First-principles data

Formula  Space group  System  Method  Remark  Result
MnFeO(BO3)  Pnma  (110) surface, ending in half a plane of O over O  r2SCAN+U  -  moment within spheres of topmost atoms (O) 0.19 μB; moment within spheres of topmost atoms (Mn) 3.99 μB; moment within spheres of topmost atoms (Fe) 3.31 μB
rhombohedral CoAg6F12  No. 148  (0001) surface plane, 3 F termination above 3 F and 3 Ag  r²SCAN  -  moment within spheres of topmost atoms (Ag) 0.29 μB
monoclinic Ni3Mo2O11Te  No. 12  (110) surface plane, O termination above Ni, O (out of MoO2), MoO (out of MoO2), O and O  r2SCAN+U  -  moment within spheres of topmost atoms (Ni) 1.63 μB
tetragonal VTaO4  No. 109  (110) surface plane, 2 O termination above TaV  r2SCAN+U  -  moment within spheres of topmost atoms (V) 1.50 μB
CuWO4  P-1  (001) surface, ending in O over Cu  r²SCAN  -  moment within spheres of topmost atoms (Cu) 0.60 μB
monoclinic V2Se9  No. 15  (11-1) surface plane, Se termination above Se and Se  r2SCAN+rVV10  -  moment within spheres of topmost atoms (V) 1.04 μB
monoclinic FeCaF5  No. 14  (10-4) surface plane, a half-occupied layer of F termination above a half-occupied layer of CaFeF, a half-occupied layer of F and 2 F  r2SCAN+U  -  moment within spheres of topmost atoms (Fe) 3.98 μB
monoclinic Ru3LuO9  No. 11  (100) surface plane, 2 O (out of 3 O) termination above 2 Ru, O, O (out of 3 O) and 2 O  r²SCAN  -  moment within spheres of topmost atoms (Ru) 0.00 μB
cobalt aluminate spinel  -  (110) surface plane, a half-occupied layer of Al termination above O  r2SCAN+U  -  moment within spheres of topmost atoms (Co) 2.50 μB
ScCrN2  R-3m  (10-11) surface, ending in half a plane of Sc over N  r²SCAN  -  moment within spheres of topmost atoms (Cr) 2.15 μB
tetragonal Co8Ge  No. 139  (100) surface plane, a half-occupied layer of Co2Ge termination above Co  r²SCAN  -  moment within spheres of topmost atoms (Co) 1.99 μB
triclinic SrCaCuP2O8  No. 2  (001) surface plane, Sr termination above 2 O  r²SCAN  -  moment within spheres of topmost atoms (Cu) 0.69 μB
Fe5O8  C2/m  (100) surface, ending in Fe over 2 O  r²SCAN  -  moment within spheres of topmost atoms (Fe) 3.35 μB
hexagonal FeTm6Sb2  No. 189  (10-10) surface plane, Tm termination above Sb  r2SCAN+rVV10  4f moments left out  moment within spheres of topmost atoms (Fe) 2.38 μB
monoclinic Mg2MnP2O8  No. 14  (13-1) surface plane, O termination above O, O and O  r2SCAN+U  -  moment within spheres of topmost atoms (Mn) 4.02 μB
Cr3S4-type FeTi2S4  C2/m  (100) surface, ending in half a plane of Fe over S  r²SCAN  -  moment within spheres of topmost atoms (Fe) 2.89 μB; moment within spheres of topmost atoms (Ti) 0.47 μB